BaS3 (001) on a GeAsSe (001) substrate / r2SCAN+rVV10 / ideal work of separation: 0.20 J/m² / shortest distance across the interface: 3.19 Å / interface dipole Δ: 0.07 eV